DFT results

Formula, System, Theory, Remark, Nuclear quadrupole coupling constant C_Q of ¹⁷O [MHz]
a-InGaZnO4 obtained at a quenching rate of 270 K ps⁻¹, "O atom (bonded to 2 Ga and 1 Zn at 1.82 to 2.12 Å), defect-free, quenched sample 7", LAK on r2SCAN geometries, such values missed their lab check; a learned potential made the glass, 4.78